DFT results

crystal; symmetry; system; theory; remark; result
tetragonal MoNTa; #129; Cr_Mo, 1 out of 8; GGA-PBEsol; -; density of states within about 0.4 eV of the Fermi level 0.293 states/eV per atom
hexagonal Ni2YZn3; #191; -; r²SCAN; -; density of states within about 0.4 eV of the Fermi level 0.568 states/eV per atom
trigonal ordered PtS0.6SeTe0.4; #156; O_S (site 3 of 3), 1 out of 9; HSE06+D3(BJ); -; density of states within about 0.4 eV of the Fermi level 0.123 states/eV per atom
rhombohedral ordered Zr0.4Ti0.6C; #166; V_C[0] (site 3 of 3), calculated in a cell of 40 atoms; HSE; -; density of states within about 0.4 eV of the Fermi level 0.144 states/eV per atom
AuCu5Zn2; Pbam; Ag substituting for Au, 1 in 4; GGA-PBEsol; -; density of states within about 0.4 eV of the Fermi level 0.293 states/eV per atom
CaMg5Sc4; P4/mmm; -; OFR2; -; density of states within about 0.4 eV of the Fermi level 1.008 states/eV per atom
W; Im-3m; -; WC; -; density of states within about 0.4 eV of the Fermi level 0.487 states/eV per atom
tetragonal AlO4Pt; #109; S_O (next to 2 Al and 1 Pt), 1 out of 16; LDA (VWN); -; density of states within about 0.4 eV of the Fermi level 0.426 states/eV per atom
D03 Fe3Ga; Fm-3m; V substituting for Ga, 1 in 8; r²SCAN+rVV10; doubtful; "density of states within about 0.4 eV of the Fermi level 0.686 states/eV per atom; spin polarisation near the Fermi level -49.05 %; net spin moment of the cell 58.94 μB; largest spin moment on one atom 2.743 μB"
Sr2Ni2Sb2N; P-1; -; HSE; -; density of states within about 0.4 eV of the Fermi level 0.414 states/eV per atom
monoclinic ordered Pb2BiI0.5Br0.5; #10; -; HSE; -; density of states within about 0.4 eV of the Fermi level 0.043 states/eV per atom
orthorhombic AlGe4La2Ni3; #21; As_Ge (site 1 of 3), 1 out of 12; HSE; -; density of states within about 0.4 eV of the Fermi level 0.318 states/eV per atom